First-principles data

compound, functional, remark, reaction enthalpy ΔrH at T = 298 K [kJ/mol]
gas-phase reaction cyclo[C(CH2CH3)CH2CH2CH2CH] → cyclo[C(CH2CH3)CHCH2CHCH] + H2, RPBE//PBE0-D3(BJ), not checked against measurements, 80.3